Simulation summary

AlN (space group P63mc), cleavage through a sheet of Bi on N sites in the (10-10) plane, wurtzite structure, 1.62 Bi per nm² or 1 per 4 primitive cells of the plane, neutral cell, cut between atomic planes 1.79 Å apart, with Al and N outermost on both sides; r2SCAN (remark: on a k-mesh that may miss the band edges); calculated energy gap E$_{g}$ with the separation across the cleavage plane rigidly increased by 0.25 Å 2.42 eV; calculated energy gap E$_{g}$ with the separation across the cleavage plane rigidly increased by 0.45 Å 2.08 eV; calculated energy gap E$_{g}$ with the separation across the cleavage plane rigidly increased by 0.65 Å 1.72 eV; calculated energy gap E$_{g}$ with the separation across the cleavage plane rigidly increased by 0.9 Å 1.30 eV; calculated energy gap E$_{g}$ with the separation across the cleavage plane rigidly increased by 1.4 Å 0.72 eV; calculated energy gap E$_{g}$ with the separation across the cleavage plane rigidly increased by 2.2 Å 0.34 eV
GaN (space group F-43m), in tension along [100], other stresses relaxed; HSE06 on r²SCAN geometries (remark: past the first instability in r2SCAN; on a coarse k-mesh that may miss the band edges); energy gap E$_{g}$ at the strain of maximum r2SCAN stress 0.00 eV